Q: What does LAK on r²SCAN geometries give for an O atom (bonded to 2 In and 1 Ga; 2.83 Å from the defect) at interstitial H (charge +1; as a hydroxyl; nearest metals In at 2.7 Å, In at 2.7 Å, In at 2.8 Å, Ga at 3.1 Å and In at 3.5 Å) in In-Ga-O in the amorphous phase (In:Ga at. ratio 3:1) (remark: such values missed their lab check; a learned potential made the glass)?
A: The ¹⁷O quadrupole coupling C_Q (eQV_zz/h) is 3.71 MHz.